Crystal  Symmetry  Case  Functional  Remark  Result
Er₄Mg₃Si₂  Cmmm  -  r²SCAN  4f moments left out  magnetic moment 0.0 μB per atom
Re₇Os  Fm3̄m  Cu at infinite dilution  r²SCAN  -  heat of solution of Cu 0.36 eV; heat of solution of Cu at saturation 0.36 eV; change of volume by one atom of Cu -1.7 Å³; excess of the heat at saturation over that from the element 0.00 eV
Sn₂GeO₆  P321  -  HSE06  -  computed band gap 3.5 eV
beta-YF₃  -  -  HSE06  -  computed least direct gap 10.26 eV; computed band gap with spin-orbit coupling 10.25 eV
Ta₂ReCo(110) surface  Fm3̄m  -  r²SCAN  -  surface energy 2.9 J/m²
Hf₃Zr₃Os₄Tl₃  I4mm  -  r²SCAN  the magnetic order is undecided  magnetic moment 0.0 μB per atom
Sr₃Al₂N₄  Pnna  -  HSE06  -  computed band gap 3.0 eV
MnCo₅Pt₄(001) surface  C2  slab: large  RPBE  -  adsorption energy of O by RPBE 0.59 eV
V8B8H  Pm  no spin  r²SCAN  -  volume 9 Å³ per atom
BaTiTeO₆  P312  -  an optimally tuned hybrid (PBE-based, with a spin-orbit correction)  -  computed excess of the least direct gap over the band gap, by the optimally tuned hybrid 0.00 eV
Li₂Zn₆Al₁₅TaO₃₂  R3̄m  -  r²SCAN  -  formation energy -2.9 eV per atom
Ca₂IrSi₃(101̄1) surface  P6/mmm  -  r²SCAN  -  surface energy 1.1 J/m²
ZnGa₂SnN₄  Pc  start: HSE06  GW (G0W0 from HSE06)  -  computed band gap 2.6 eV
KB5C  P31  -  DD-r²SCANH  -  computed band gap 2.4 eV
Ba₁₅GdMgSc₁₅O₄₀  P1  -  a learned potential, on a structure that the potential relaxed and DFT didn't  -  volume by a learned potential, on a structure that it relaxed and DFT didn't 15.27 Å³ per atom; formation energy by a learned potential, on a structure that it relaxed and DFT didn't -3.501 eV per atom; energy above rivals by a learned potential, on a structure that it relaxed and DFT didn't 47 meV per atom
Hf₂TiO₆  P4₂/mnm  -  r²SCAN  -  bulk modulus 229 GPa